Computed values

InBiSe2 [R3m], +1% uniaxial strain along [1-100] / r2SCAN+rVV10 / mean atomic volume 29.3 Å3/atom
BaCoO2H [P4/mmm] / DFT (r2SCAN) (remark: doubtful) / mean atomic volume 11.9 Å3/atom
Fe5Al3 [Cmmm], +0.75% uniaxial strain along [001] / PET-OMat-S (machine-learned potential) / mean atomic volume 11.7 Å3/atom
SrZnSi₂O₆ [R3̄] / DFT (r2SCAN) / mean atomic volume 12.1 Å3/atom